First-principles data

| compound | space group | functional | first-stage gravimetric O2 release capacity [%] |
|---|---|---|---|
| Ba2CrNbO6 | R-3m | DFT-r2SCAN | 4.7 |